Computed values

Formula & Space group & Functional & Remark & Mixing energy relative to NbO2 and VO2 in the I41/amd structure [meV atom⁻¹] \\
\hline
NbV3O8 & C222 & GGA-PBEsol & doubtful: it includes the strain energy of another functional's geometry & -19.62 \\